Calculations on orthorhombic VTiO4 (Pmc21) with DFT-r2SCAN yield a maximum local spin moment of 0.842 μB.
Calculations on ScMnF5 (C2/c) with DFT-r2SCAN yield a maximum local spin moment of 4.341 μB.
Calculations on CaFeTeO6 (P312) (spins up-up-down) with LDA+U yield a maximum local spin moment of 3.249 μB.
With DFT-HSE06, we obtain for trigonal VBaNaF6 (P312) a maximum local spin moment of 1.869 μB.
With DFT (LDA), we obtain for tetragonal FeCs2BrF6 (I4/mmm) (ε_[110] = +2.4%, uniaxial) a maximum local spin moment of 4.030 μB.
Calculations on trigonal NbIrLaO6 (P-31c) with DFT-r2SCAN yield a maximum local spin moment of 0.635 μB.
Calculations on tetragonal CrRaS2 (P4/nmm) (AFM, alternating (110) planes) with DFT-PBEsol yield a maximum local spin moment of 2.992 μB and a ΔE vs. ferromagnetic start of 107.2 meV per Cr atom.
With TASK, we obtain for trigonal CrMgRbCsH6 (P3m1) (AFM, alternating (0001) planes) a maximum local spin moment of 2.138 μB.